Computed values

When a substrate-free Hf0.5Zr0.5O2 film with a thickness of 4 cation layers, cut parallel to the (010) plane of the polar Pca21 crystal (polarization along the c axis, alternating Hf/Zr layers, bare surfaces) is calculated with HSE06 on r2SCAN+rVV10 geometries (remark: not checked against measurements; it may have no barrier to the lower form; only metastable), the specific surface energy (mean of both faces) is 1.81 J m-2, the energy with respect to the bulk monoclinic (P21/c) phase is 816.7 meV per cation and the vacuum-level difference ΔE_vac between the two sides (absolute value) is 0.00 eV. When an unsupported (101) nanosheet comprising 8 cationic layers of orthorhombic Pbcn-HfO2 (Miller indices referred to a 4.9 × 5.7 × 5.2 Å cell, 2 H2O adsorbed per 41 Å² surface cell on each side) is calculated with one-shot HSE06 on r2SCAN+rVV10 orbitals and geometries (remark: the same calculation in r2SCAN+rVV10 missed its lab check), the specific surface energy (mean of both faces, relative to the crystal and free H2O at 0 K) is 0.34 J m-2.